formula & space group & case & method & density of states within about 0.4 eV of the Fermi level [states/eV per atom] \\
\hline
magnesium rhodium nickel carbide MgRh$_2$NiC & P4/mmm & Co$_{Rh}$, on 1 of 12 sublattice sites & DFT-HSE06 & 0.165 \\
intermetallic TiGa$_6$ & P6$_3$/mmc & Ga$_{Ti}^{0}$, 28-atom host supercell & r2SCAN+D3(BJ)-ATM+SOC & 0.334 \\
Ta2RhC & R-3m & V substituting for Ta, 1 in 14 & mBEEF & 0.555 \\
CN$_3$Ti$_8$ & P$\bar{4}$m2 & V$_{Ti}^{0}$ (site 1 of 4), 24-atom host supercell & mBEEF & 0.604 \\